r2SCAN+rVV10 run on amorphous-phase SiO₂, one H2O molecule, at rest in the deepest energy well of a single cell, centered 1.93 Å from the closest atom of the undisturbed matrix, with a closest contact of 1.65 Å between H and O (remark: a learned potential made the glass) finished: highest harmonic frequency of the guest (host atoms fixed) = 3650 cm^-1, harmonic wavenumber ν̃ of the 2nd highest guest mode in a rigid glass matrix = 3340 cm^-1, ω_harm of the guest (3rd highest mode, fixed host) = 1560 cm^-1, 4th highest harmonic frequency from the guest-only partial Hessian = 1000 cm^-1, 5th highest harmonic frequency from the guest-only partial Hessian = 680 cm^-1, 6th highest harmonic frequency from the guest-only partial Hessian = 470 cm^-1